Compound, Case, Functional, Remark, Marcus barrier for electron capture in charge state 0 [eV], "non-radiative hole-capture barrier by Marcus theory, starting from charge state -1 [eV]"
diamond cubic Si, "C–Pt complex (C_i–Pt_Si), μ_tot(q = 0) = 0 μB, μ_tot(q = -1) = 1 μB, q = 0 in a metastable atomic configuration", HISS, "the same atoms are lower as another defect; a lower electronic state was found; the carrier changes its orbital on the way; such barriers missed their lab check, and real ones can be far lower", 0.14, 0.00